DFT (PBEsol) gives tetragonal ordered ZnS0.5Se0.5 (P-4m2) (+4.5% biaxial strain in the (001) plane, other dimensions held) (remark: doubtful) a static dielectric constant ε0 of 11.2. DFT (PBEsol) gives half-Heusler ZrNiGe (F-43m) (remark: doubtful) a static dielectric constant ε0 of 25.2. DFT (PBEsol) predicts that AlBPSb (P3m1) (remark: doubtful) has a static dielectric constant ε0 of 11.7. DFT (PBEsol) gives trigonal ordered Sc0.5In0.5N (P3m1) a static dielectric constant ε0 of 13.0. DFT (PBEsol) predicts that rhombohedral cadmium zirconate (CdZrO3) (R-3) has a static dielectric constant ε0 of 17.2. DFT (PBEsol) gives Ga2AlP2As (I-4m2) a static dielectric constant ε0 of 12.8. DFT (PBE) predicts that rhombohedral ordered Mg0.5Zn0.5Se (R-3m) (remark: doubtful) has a static dielectric constant ε0 of 47.7. DFT (PBEsol) predicts that tetragonal MgZn2Se3 (I-4m2) has a static dielectric constant ε0 of 9.2.